Crystal & Space group & Case & Method & Remark & Result \\
\hline
FeCo$_{2}$Ga$_{3}$ & P4/mmm & - & PBEsol & - & a-axis length 2.843 angstrom; lattice parameter c 8.517 angstrom; density 9.233 g/cm³; avg. NN distance r$_{NN}$ 2.454 angstrom \\
Hf3TiSe8 & R-3m & at 4.5 GPa & r2SCAN+D3(BJ) & - & relative volume change -9.486 % \\
Sn$_{2}$CdO$_{2}$I$_{2}$ & C2/m & - & rVV10 & - & bulk modulus B 30 GPa \\
In$_{2}$Si$_{5}$ & R$\bar{3}$m & - & PET-OMat-S (machine-learned potential) & - & wavenumber of the lowest-lying optical phonon at the Brillouin zone centre (negative if imaginary) 31.86 cm^-1 \\
RhSbS & Pmn21 & +1.5% uniaxial strain along [100], other dimensions held & r2SCAN & doubtful: the gap is so narrow that the bands may be crossed or inverted & computed minimum vertical band gap 1.061 eV \\
VRuCoCd & P4mm & - & PBEsol & - & V/N 13.7 Å³/atom \\
NdCu2BiO2Se2 & P4mm & - & PBEsol & - & density 8.332 g/cm³; avg. NN distance r$_{NN}$ 2.383 angstrom; a-axis length 3.912 angstrom; lattice parameter c 8.728 angstrom; mean distance between the neodymium site and the 4 closest atoms 2.334 angstrom \\
Zr$_{2}$CdC & P6$_{3}$/mmc & - & PBEsol & - & second-order elastic constant C$_{33}$ 192.3 GPa; second-order elastic constant C$_{44}$ 22.42 GPa; Poisson's ratio ν$_{H}$ in the Hill approximation 0.331; v$_{L}$ (polycrystal) 4.902 km/s; polycrystalline transverse sound velocity 2.462 km/s; Debye temperature from elastic constants 314.9 K \\